DFT results

Formula	Symmetry	Case	Method	Remark	Result
Na3AgF4	Pm-3m	-	PET-MAD-S 1.6 (machine-learned potential)	-	formation energy -2.48 eV/atom
LaYGeI2	R3m	sheet, 2 layers	PBE+D3(BJ)	doubtful	electron affinity 4.71 eV